Computed values

r2SCAN meta-GGA run on monoclinic hafnium oxide, vacancy–La complex (V_O–La_Hf), charge -1, on the O site with 3 Hf at 2.04 to 2.14 Å, atom: Hf with 6 O at 2.03 to 2.28 Å, 2.2 Å from the defect (remark: the vacancy's electrons may be shared out unevenly) finished: Bader charge of Hf (ground state) = 2.19 e, change in the Bader charge of Hf (from the perfect crystal) = -0.46 e